## monoclinic zirconia (#14), Ca(Zr)–F(O), charge 0, spin 1/2, on the O site with 3 Zr at a mean 2.09 Å, about C1 symmetry, nucleus: Zr with 7 O at 2.05 to 2.30 Å, 4.03 Å from the atom with the most spin
r2SCAN on HSE06 geometries results
remark: this charge is never the stable one; the isotropic part lacks core polarization; in a test radical the isotropic part was over 25% off the all-electron value
axial ⁹¹Zr hyperfine coupling b (A∥ = a + 2b): -4.28 MHz

## HZO (HfZrO₄) (#7), C(O)–Mg(Hf), polar orthorhombic phase, Hf and Zr in alternate (001) planes, charge -1, spin 1/2, on the O site with 2 Hf and 1 Zr at a mean 2.11 Å, about C1 symmetry, nucleus: Zr with 7 O at 2.02 to 2.28 Å and 1 C at 2.54 Å, 2.54 Å from the atom with the most spin
r2SCAN on HSE06 geometries results
remark: the isotropic part lacks core polarization; in a test radical the isotropic part was over 25% off the all-electron value
axial ⁹¹Zr hyperfine coupling b (A∥ = a + 2b): -1.19 MHz